We ran HSE06-D3(BJ)//r2SCAN+rVV10 on the etch step (*F)3(*O)2(*OH)HfF → the surface without it + HfF4(g) (HfF4 leaving; once the site has reacted with 4 HF) on bare (001) surface of monoclinic HfO2 (1.06 nm^2 surface supercell) (remark: not checked against measurements; it's only for a move to another site; the saddle may be that of another motion; the surface is metastable, as it has a lower form) and found that its activation barrier is 1.70 eV, its reverse barrier (from the adsorbed products) is 0.83 eV and its overall barrier (largest rise from any state to a later one, desorption included) is 3.60 eV. We ran ωB97X-D3(BJ) on gaseous YOF (name: fluorooxoyttrium) and found that its harmonic wavenumber (mode 1 of 3 in ascending order) is 172 cm-1, its harmonic wavenumber (mode 2 of 3 in ascending order) is 541 cm-1 and its harmonic wavenumber (mode 3 of 3 in ascending order) is 869 cm-1. When HCOOH* + O* -> HCOO* + OH* on Ru (0001) is calculated with harmonic transition-state theory on rev-vdW-DF2 (remark: this method missed its lab check on barriers), the log10 of the forward rate constant in s⁻¹ (200 °C, per site at unit coverages) is 9.3, the log10 of the forward rate constant in s⁻¹ (300 °C, per site at unit coverages) is 9.9, the log10 of the forward rate constant in s⁻¹ (400 °C, per site at unit coverages) is 10.4 and the log10 of the backward rate constant in s⁻¹ (300 °C, per site at unit coverages) is 7.2. We ran DFT (LDA) on Ba-doped polar orthorhombic ZrO2 (Pca2₁) with Ba on 3.12% of cation sites and charge-compensating vacancies on 1.56% of O sites ((001)-oriented film at +1% epitaxial strain, biaxial, one Zr31BaO63 special quasirandom structure, uniform switching through the t-phase) (remark: the same calculation in r2SCAN+rVV10 missed its lab check; the tetragonal structure is no minimum here, so the path may pass by others; real films switch at far lower fields) and found that its intrinsic coercive field from the path's steepest slope (forward) is 9.1 MV/cm and its intrinsic coercive field from the path's steepest slope (backward) is 3.1 MV/cm. When the reaction Zr* + 4 F* + 4 Sn(acac)2(g) → Zr vacancy + Zr(acac)4(g) + 4 SnF(acac)(g) at a top Zr atom (originally bonded to already come out onto the surface, 6.4 Å from its site, and has 6 F) on fluorinated monoclinic ZrO2(-111), with 18.0 F per nm² (in a rebuilt form of the surface, 1.33 nm² cell) is calculated with RPBE//r2SCAN+rVV10 (remark: r2SCAN+rVV10 missed its lab check on which materials etch; the surface has many rebuilt forms, and lower ones may exist; the surface is metastable, as it has a lower form), the overall reaction energy per atom removed is 0.61 eV. We ran DFT-r2SCAN on the impurity-diffusion jump of one antimony atom into a neighboring gold vacancy in Au (Fm-3m, cubic) (d = 2.92 Å, Δ(x, y, z) = (0, 0.5, 0.5) in fractional coordinates) (remark: not checked against measurements) and found that its energy barrier is 0.47 eV. We ran transition-state theory on HSE06-D3(BJ)//r2SCAN+rVV10 on the reaction O-H* + MoCl5 → O-MoCl4* + HCl at a full inhibitor layer of ethanol (bound by EtOH + OH* → C2H5O* + H2O; 4.7 per nm²), less one molecule per cell, on a-Ta2O5 with a surface OH coverage of 4.7 per nm² (1.27 nm² surface unit cell, gas-phase pressure of 10 Pa) (remark: not checked against measurements; a surface atom is drawn up, over an unknown barrier; from a constrained structure, not a true saddle; one patch of a glass that a learned potential made; the slab has a lower form; the top may be a constrained point on the way into the layer; with estimated vibrations) and found that its log10 of the rate constant of the reaction from the adsorbed state in s⁻¹ (400 °C) is 5.7. When Se on the O site in low quartz (SiO2) (charge +1, spin 1/2, about C1 symmetry, nucleus: O with 2 Si at 1.62 to 1.63 Å, 3.25 Å from the atom with the most spin) is calculated with r2SCAN on HSE06 geometries, the quadrupole coupling eQVzz/h of ¹⁷O is -5.00 MHz and the net spin on the atom (in its Voronoi cell) is 0.026 electrons.